DFT results

1. InPtRh2Sc4 (space group R-3m): DFT (r2SCAN) interband ε2 (3 eV) 9.9, interband ε2 (5 eV) 11